{"formula": "m-HfO₂", "case": "rhenium incorporated on the hafnium sublattice (Re_{Hf}), net spin 2 μB at charge +1 and 3 μB at charge 0", "xc": "HSE06", "remark": "a lower electronic state was found; the host also self-traps holes; from an extrapolated curve; such barriers missed their lab check, and real ones can be far lower", "classical barrier to hole trapping by the defect in charge state 0, from configuration-coordinate curves [eV]": 0.59}